Calculated properties

At the r²SCAN level, B 1s core electrons in B<sub>2</sub>Mo<sub>2</sub>Ru [#58] (reference: ZrB2, in space group 191) shows a binding energy from the Fermi level of 188.24 eV, a binding energy shift of 0.34 eV, an initial state part of the shift of 0.52 eV and a screening part of the shift of -0.18 eV.

According to r²SCAN, HfTiSi2O8 [I-4m2] (at 300 K) has a lattice thermal conductivity of 10 W/(m K), an isotopically pure lattice thermal conductivity of 10 W/(m K), a lattice thermal conductivity in 100 nm grains of 7.0 W/(m K), a lattice thermal diffusivity of 3.8 mm²/s, an isochoric heat capacity of 2.69 MJ/(m³ K) and a heat capacity weighted anharmonic linewidth percent of frequency of 1.5.

At the r2SCAN+rVV10 level, FNTi [#59] (temperature: 300 K) shows a median speed (heat carriers along the worst direction) of 2.6 km/s and a median lifetime (heat carriers along the worst direction) of 23 ps.

At the r2SCAN+rVV10 level, Cu2MnGaTe4 [No. 121] shows a rms displacement along one axis at 0 K (Cu) of 0.052 Å, a rms displacement along one axis at 0 K (Mn) of 0.051 Å, a rms displacement along one axis at 0 K (Ga) of 0.047 Å and a rms displacement along one axis at 0 K (Te) of 0.041 Å.

According to r²SCAN, SrWON2 [P1] (remark: signs depend on the cell's orientation) has a piezoelectric strain coefficient (d11) of -3.8 pC/N, a piezoelectric strain coefficient (d12) of 4.2 pC/N, a piezoelectric strain coefficient (d13) of 1.3 pC/N, a piezoelectric strain coefficient (d14) of -8.0 pC/N, a piezoelectric strain coefficient (d15) of -55.4 pC/N and a piezoelectric strain coefficient (d16) of -13.4 pC/N.

According to r2SCAN with spin–orbit coupling, CB electrons in Ag<sub>2</sub>O<sub>5</sub>Si<sub>2</sub> [#60] has a highest power factor over relaxation time (300 K) of 3.3 ×10¹⁰ W/(m K² s), a highest power factor over relaxation time (600 K) of 8.5 ×10¹⁰ W/(m K² s) and a highest power factor over relaxation time (900 K) of 15 ×10¹⁰ W/(m K² s).

According to r²SCAN, CrRh<sub>3</sub> [#221] has a strongest Raman line efficiency of 0 ×10⁻⁹ per cm per sr and a total Raman efficiency of 0 ×10⁻⁹ per cm per sr.

According to r²SCAN, Ca<sub>4</sub>Cl<sub>6</sub>O [#186] (remark: signs depend on the cell's orientation) has a second-harmonic coefficient (d31) of 0.15 pm/V and a second-harmonic coefficient (d33) of -0.14 pm/V.

According to r²SCAN, KO<sub>3</sub>Pd<sub>2</sub> [#166] (temperature: 300 K) has a median free path (heat carriers) of 32 nm, a median speed (heat carriers) of 2.8 km/s and a median lifetime (heat carriers) of 11 ps.

At the HSE06 with spin–orbit coupling level, p-type transport in Br<sub>6</sub>CaTh [#51] shows a Seebeck coefficient at 600 K (doping 1e+18 per cm³) of 609 μV/K, a Seebeck coefficient at 600 K (doping 1e+19 per cm³) of 412 μV/K, a Seebeck coefficient at 600 K (doping 1e+20 per cm³) of 219 μV/K and a Seebeck coefficient at 600 K (doping 1e+21 per cm³) of 68 μV/K.

According to r2SCAN+rVV10, As<sub>3</sub>Cd<sub>2</sub>SbSn<sub>2</sub> [#5] (temperature: 600 K) has a median free path (heat carriers) of 73 nm, a median speed (heat carriers) of 2.0 km/s and a median lifetime (heat carriers) of 33 ps.

At the HSE06 with spin–orbit coupling level, CB electrons in BaBi<sub>2</sub>O<sub>5</sub> [#63] shows a Seebeck coefficient at 600 K (doping 1e+18 per cm³) of -9 μV/K, a Seebeck coefficient at 600 K (doping 1e+19 per cm³) of -21 μV/K, a Seebeck coefficient at 600 K (doping 1e+20 per cm³) of -87 μV/K and a Seebeck coefficient at 600 K (doping 1e+21 per cm³) of -34 μV/K.